compound  space group  system  method  remark  result
gas-phase ion-pair formation e⁻ + In(vinyl)3 → In(vinyl)2⁺ + C2H3⁻ + e⁻  -  -  r²SCAN-D4//ωB97X-D3(BJ)  not checked against measurements  thermochemical threshold energy at 0 K 8.32 eV
gas-phase reaction [ZnH2]2 → 2 ZnH2  -  -  PBE0-D3(BJ)  not checked against measurements  dissociation enthalpy at 298 K 52.4 kJ/mol; reaction entropy at 298 K and 1 bar 113 J/(mol K)
gallium nitride  -  Ru-for-Ga substitution, global-minimum configuration found for each charge state  r²SCAN  not checked against measurements  relaxation volume (charge +1, Fermi level at the valence band top) 3.2 Å³; relaxation volume (charge +1, Fermi level at the conduction band bottom) 8.9 Å³; slope of the formation energy with tensile biaxial strain in the (001) plane (charge +1, Fermi level at the valence band top) -102 meV/%; slope of the formation energy with tensile strain under uniaxial stress along [100] (charge +1, Fermi level at the valence band top) -34 meV/%
Si  Fd-3m  ordered alloy with Ge on 1 of 2 Si sites, neutral SiGe cell of symmetry F-43m, in shear on (111) along [11-2], other stresses relaxed  HSE06 on r²SCAN geometries  not checked against measurements; a rough estimate, from a coarse k-mesh; earlier instabilities weren't tested  ideal shear strength (estimated at r2SCAN's peak strain) 7.82 GPa
gas-phase reaction SiI3OCH3 → SiIOCH3 + I2  -  -  PBE0-D3(BJ)  the same calculation in ωB97M-V missed its lab check on main-group barriers; the saddle lies below the separated products  activation enthalpy at 298 K (one step) 282.9 kJ/mol; activation entropy at 298 K and 1 bar (one step) 15 J/(mol K)
electron-impact ion-pair formation from gas-phase C2HF5 giving CHF2CF2⁺ and F⁻  -  parent molecule: pentafluoroethane  B2GP-PLYP-D3(BJ)//ωB97X-D3(BJ)  not checked against measurements  thermochemical threshold energy at 0 K 10.84 eV
calcium monosilicide  Cmcm  off-center O_Si  LAK + defect scattering theory  not checked against measurements; a host atom left its site as it relaxed  residual resistivity in the dilute limit (averaged over directions) 84.1 μΩ cm per at.%
Si3N4 (amorphous)  -  one N2 molecule, at rest in the lowest-energy site of one cell, centered 2.43 Å from the nearest atom of the pristine glass, shortest contact N–Si 2.16 Å  r²SCAN+rVV10  a learned potential made the glass; for the intact gas, which may also react with the glass  Bader charge of the molecule -0.21 e; bond length in the molecule 1.115 Å; largest displacement of an atom of the glass 0.16 Å; strain energy of the glass 0.30 eV
an isolated pair of neutral Ne and Sb atoms  -  lowest electronic state found, relative to the separate atoms  scalar-relativistic LDA  not checked against measurements  interaction energy (1.8 Å apart) 3.251 eV; interaction energy (2 Å apart) 1.969 eV; interaction energy (2.2 Å apart) 1.029 eV; interaction energy (2.4 Å apart) 0.501 eV; interaction energy (2.6 Å apart) 0.223 eV; interaction energy (2.8 Å apart) 0.082 eV
amorphous hydrogenated silicon carbonitride (a-SiCN:H) containing 39 at.% hydrogen (Si36N22C28H54 model)  -  reaction Si-H + HCl → Si-Cl + H2 of one molecule with one Si-H bond, attack at Si bearing 2 H and 2 C, leaving H attached to 1 Si, one 1.49 Å bond chosen as representative  rev-vdW-DF2 on r²SCAN+rVV10 geometries  not checked against measurements; the glass is a bond-switching model  energy of the molecule beside the bond before it reacts (relative to the free gas and the empty glass) -0.60 eV
the reaction CH2CH* → CH2C* + H* on Si-terminated NbSi2(10-12)  -  -  r²SCAN+rVV10//rev-vdW-DF2  not checked against measurements  reaction energy (each species adsorbed separately) 0.00 eV
Na-Al co-doped wurtzite ZnO with 8.33% Na and 8.33% Al on the cation sites  -  stress-free, Zn40Na4Al4O48 SQS supercell, one configuration, monodomain  HSE  not checked against measurements  elastic constant C11 191 GPa; elastic constant C12 105 GPa; elastic constant C13 92 GPa; elastic constant C33 186 GPa; elastic constant C44 41 GPa
a parallel bilayer of BN sliding from Ab Bc to Ab Ca stacking  -  sites lettered from the bottom, anions in capitals  r²SCAN+rVV10  not checked against measurements  energy of a shear domain wall (Frenkel-Kontorova model) 0.753 eV/nm; energy of a tensile domain wall (Frenkel-Kontorova model) 1.199 eV/nm; width of a tensile domain wall (Frenkel-Kontorova model) 10.88 nm
gas-phase DEA channel CH2FCF3 + e⁻ → CF3 + CH2F⁻  -  parent molecule: 1,1,1,2-tetrafluoroethane  ωB97M-V//ωB97X-D3(BJ)  not checked against measurements  thermochemical threshold energy at 0 K 3.98 eV
homogeneous gas-phase silylation step RhCl(CO)2 + SiH2Cl2 → Rh(SiHCl2)(CO)2 + HCl  -  -  PBE0-D3(BJ)//ωB97X-D3(BJ)  not checked against measurements; a lower saddle may exist  transition-state enthalpy at 298 K (relative to the separated reactants, singlet path, step 1 of 2) -44.0 kJ/mol
O_i in low-density a-InGaZnO4 (ρ = 4.75 g/cm³)  -  site forming a peroxide O–O dimer in charge state 0, first O bound to In (2.17, 2.25 Å), second to Zn (2.09 Å) and In (2.16 Å), Fermi energy at the conduction band edge, with respect to ½O2  DD-PBE0  a learned potential made the glass; not checked against measurements, and a related check on crystals missed; one site in one model  formation energy (charge 0) 0.45 eV
YPd  Cmcm  (100)-oriented single crystal, current direction [001], completely diffuse boundary scattering at the surfaces  r²SCAN + a Boltzmann size-effect model  not checked against measurements; its bulk resistivity comes from a calculation that missed its lab check  thin-film resistivity at 295 K (5 nm thick) 14.9 μΩ cm; thin-film resistivity at 295 K (10 nm thick) 12.9 μΩ cm; thin-film resistivity at 295 K (20 nm thick) 11.8 μΩ cm
gas-phase EI fragmentation OsO2 + e⁻ → [OsO]⁺ + O + 2e⁻  -  -  PBE0-D3(BJ)//ωB97X-D3(BJ)  not checked against measurements; a ground state's spin is unsure  thermochemical threshold energy at 0 K 15.11 eV
AuAl  P21/m  atomic site-swapping disorder, S_LRO = 0.76, versus 1 for the ordered crystal and 0 for random site occupancy  r²SCAN on PBEsol geometries  the perfect host distorts too; a cell changed shape, which a film might not allow  density of states at the Fermi level 0.23 states/(eV atom); energy above the perfect crystal 0.091 eV/atom
polar orthorhombic (Pca21) Hf0.5Zr0.5O2 with Ca on 6.25% of the cation sites and Nb on 12.5% of the cation sites  -  stress-free, one quasi-random Hf13Zr13Nb4Ca2O64 cell  r²SCAN+rVV10  -  mean static permittivity (at fixed strain) 25.4; static permittivity along the long axis a (at fixed strain) 22.0; static permittivity along b (at fixed strain) 27.7; static permittivity along the polar axis c (at fixed strain) 26.5
clean Ru(0001)  -  bis(ethylcyclopentadienyl)ruthenium adsorbed on a full inhibitor layer of 1,2,4-triazole (bound by triazole → C2H3N3*; 3.8 per nm²), 1.57 nm² supercell  optB88-vdW//r²SCAN+rVV10  not checked against measurements  molecular adsorption energy (negative if bound) -0.96 eV
oxygen vacancy near the a-HfO2/a-In3GaZn2O8 interface  -  0.5 Å from interface 1 on the amorphous In3GaZn2O8 side  HSE  one site in one model; shallow levels aren't counted; a lower structure may be missing  stable charge with the Fermi level at the VBM of amorphous In3GaZn2O8 2 e; stable charge with the Fermi level at the CBM of amorphous In3GaZn2O8 0.00 e
surface reaction Ta(NH3)F2(a) → Ta(NH3)F(a) + F(a) on the N termination of ε-TaN(10-11)  -  -  harmonic transition-state theory on rev-vdW-DF2  this method missed its lab check on barriers  log10 of the forward rate constant in s⁻¹ (200 °C) 3.5; log10 of the forward rate constant in s⁻¹ (300 °C) 5.2; log10 of the forward rate constant in s⁻¹ (400 °C) 6.4; log10 of the backward rate constant in s⁻¹ (300 °C, per site at unit coverages) 2.7
a-InGaZnO (In:Ga:Zn = 4:1:1)  -  O atom (bonded to 3 In and 1 Ga; 3.28 Å from the defect) at interstitial H (charge +1; as a hydroxyl; nearest metals In at 2.4 Å, In at 2.8 Å, In at 2.8 Å, In at 2.9 Å and Ga at 3.0 Å)  HSE06 on r²SCAN geometries  such values missed their lab check; a learned potential made the glass  quadrupole coupling C_Q of ¹⁷O 2.60 MHz